Computed values

Within DFT (LDA), Au3AsSe4 (space group P-43m) is found to have a DOS within ~0.2 eV of EF of 0.589 states/eV per atom.

InTaZr2 (space group P4/mmm) was studied in PET-OMat-S (machine-learned potential), where its elastic constant C44 equals 71.84 GPa, its Poisson's ratio (Voigt–Reuss–Hill average) equals 0.347, its polycrystalline P-wave velocity equals 4.070 km s⁻¹, its S-wave velocity of the polycrystalline material equals 1.970 km s⁻¹ and its Debye temperature from elastic constants equals 237.2 K.

CrRbF6 (space group R-3) was studied in HSEsol, where its calculated band gap equals 2.83 eV.

L11 PtPd was studied in DFT (LDA), where its DOS within ~0.2 eV of EF equals 1.940 states/eV per atom, its avg. Fermi velocity vF equals 3.362 10⁵ m/s, its orientationally averaged unscreened plasma frequency equals 7.551 eV, its basal-plane Drude plasma energy ħω_p equals 7.796 eV, its ωp ∥ c equals 7.037 eV and its directionally averaged resistivity–mean free path product equals 4.353 10⁻¹⁶ Ω m².

Within r²SCAN+D3(BJ), SnMgSeO6 (space group P312) (remark: doubtful) is found to have a hole conductivity effective mass (directional harmonic mean) of 3.853 m_e.

Within DFT-PBEsol, PtLa2Ge (space group Amm2) is found to have a Poisson's ratio (Voigt–Reuss–Hill average) of 0.351, a polycrystalline P-wave velocity of 3.515 km s⁻¹, a S-wave velocity of the polycrystalline material of 1.685 km s⁻¹ and a Debye temperature from elastic constants of 192.1 K.

Hf2Ba3O7 (space group I4/mmm) was studied in HSE06+BSE, where its exciton binding energy (lowest direct state) equals 0.487 eV and its n(589 nm) with excitonic effects equals 2.052.

Within DFT-HSE06, VC (space group Cmcm) (remark: doubtful: it relaxed to a cell whose proportions differ from the given one's by over 8%; without LO-TO splitting) is found to have a highest phonon wavenumber at q = 0 (without LO–TO splitting) of 643 cm^-1.

Within DFT-PBEsol, CoScC2 (space group Amm2) is found to have a lowest optical phonon frequency at Γ (imaginary shown as negative) of 223.9 cm^-1, an EPC constant λ of 0.285 and a conduction-electron mean free path at room temperature of 5.948 nm.

Within r²SCAN+D3(BJ), Bi4Se2S (space group R-3m) (at 1.5 GPa) is found to have a DOS within ~0.2 eV of EF of 0.081 states/eV per atom.

Within DFT-r2SCAN, Co6TiZr2Sc3 (space group Cmmm) ((001) biaxial strain, ε = +1.2%) (remark: doubtful) is found to have a DOS within ~0.4 eV of EF of 0.419 states/eV per atom, a spin polarization P close to the Fermi level of 47.32 %, a maximum site-projected spin moment of 1.311 μB, an energy relative to the unstrained structure of 3.550 meV atom⁻¹ and a ⟨σ∥⟩ (tension positive) of 2.995 GPa.

Within PET-OMat-S (machine-learned potential), HgCd6Te7 (space group R3m) is found to have an elastic constant C44 of 11.05 GPa, a Poisson's ratio (Voigt–Reuss–Hill average) of 0.333, a polycrystalline P-wave velocity of 2.976 km s⁻¹, a S-wave velocity of the polycrystalline material of 1.490 km s⁻¹ and a Debye temperature from elastic constants of 150.0 K.

Within DFT-HSE06, ordered NaVBr2.5Cl0.5 (space group Amm2) (remark: not the ground state) is found to have a ⟨dNN⟩ of 2.652 Å.

Within PET-OMAD-S+D3(BJ) (machine-learned potential), BiSbSeTe2 (space group P2/m) (+1.5% axial strain in the [010] direction) is found to have a volume per atom of 29.0 Å3/atom.

Measurements on unstrained PdSi (B31, Pnma) find a band gap of 0 eV (a metal, no gap). Within DFT-HSE06, MnP-type palladium monosilicide ((001) biaxial strain, ε = -3%) is found to have a calculated band gap of 0.00 eV.

HgCd5Se4Te2 (space group P3m1) was studied in Stillinger-Weber (force field) (remark: without LO-TO splitting), where its highest phonon wavenumber at q = 0 (without LO–TO splitting) equals 250 cm^-1.

BaAs2B2O7 (space group R32) was studied in SevenNet-l3i5+D3(BJ) (machine-learned potential), where its lowest optical phonon frequency at Γ (imaginary shown as negative) equals 32.21 cm^-1.

Sc2PbTiO6 (space group R3) was studied in DFT-PBEsol, where its static dielectric constant ε0 equals 31.2.

Within r²SCAN-L, La3AlC (space group Pm-3m) is found to have a DOS within ~0.2 eV of EF of 0.668 states/eV per atom.

AlPdPt2 (space group P4/mbm) was studied in optB88-vdW, where its volume per atom equals 15.2 Å3/atom.

Zn2Mg5O7 (space group I4/mmm) (at 5 GPa) was studied in rigid-ion Morse (force field), where its volume per atom equals 9.1 Å3/atom.

Within optB88-vdW, RhZr2Mg (space group P4mm) (at 3 GPa) is found to have a DOS within ~0.2 eV of EF of 0.500 states/eV per atom and an avg. Fermi velocity vF of 4.027 10⁵ m/s.

Within DFT-HSE06, GaNbY (space group P4/nmm) (remark: doubtful: it includes the strain energy of another functional's geometry) is found to have a formation enthalpy of -0.50 eV per atom.

Within DFT-PBEsol, AgTbTe2 (space group P-42_1m) is found to have a net spin moment of 0.00 μB per atom.

Within r²SCAN+rVV10, ordered Mg1.5Zn0.5IrSi (space group P3m1) is found to have a volume per atom of 15.9 Å3/atom.

Sc2HfCu2 (space group P-3m1) was studied in PET-MAD-S 1.6 (machine-learned potential), where its lowest optical phonon frequency at Γ (imaginary shown as negative) equals 109.0 cm^-1.

As measured, Ni3Si (Pm-3m) has a formation enthalpy of -35.5 kcal/mol, or -0.385 eV/atom (298 K). trinickel silicide (space group Fm-3m) was studied in DFT-r2SCAN, where its formation enthalpy equals -0.35 eV per atom.

Within SevenNet-l3i5+D3(BJ) (machine-learned potential), YSc3O6 (space group R-3) is found to have a formation enthalpy of -3.53 eV per atom.

Within HSE06+D3, HgAlSI (space group P3m1) is found to have a calculated min. direct gap of 1.500 eV.

K2GeBr4 (space group C2/m) (lattice parameters set to K2SnBr4 values) was studied in PET-MAD-S 1.6 (machine-learned potential) (remark: without LO-TO splitting), where its highest phonon wavenumber at q = 0 (without LO–TO splitting) equals 136 cm^-1.

PbZrBa2O6 (space group Fm-3m) (-0.5% axial strain in the [111] direction) was studied in WC, where its calculated band gap equals 2.39 eV.

Within DFT (LDA), HfMnF6 (space group R-3) is found to have a net spin moment of 0.62 μB per atom.